Computed values

At the HSE06 on r²SCAN+rVV10 geometries level, polar orthorhombic (Pca21) ZrO₂ with Sn on 6.25% of the cation sites ((001) film at 0% biaxial strain, one quasi-random Zr30Sn2O64 cell) (remark: not checked against measurements) shows a calculated band gap (counting any defect levels) of 5.30 eV. According to G0W0@ωB97X-D3(BJ)//ωB97X-D3(BJ), gaseous CoCp(CO)2 (name: dicarbonyl(cyclopentadienyl)cobalt) (remark: not checked against measurements) has a binding energy of occupied level 19 (counted from the highest, with levels of like energy grouped) of 27.5 eV and a binding energy of occupied level 20 (counted from the highest, with levels of like energy grouped) of 34.4 eV.